Calculated properties

We ran r²SCAN on trigonal KNaAu₂Te₂ (P3̄m1, no. 164) and found that its energy of formation is -0.70 eV per atom.
We ran r²SCAN on monoclinic Rb₂KNaPt₂C₄ (Cm, no. 8) and found that its volume is 24.1 Å³ per atom.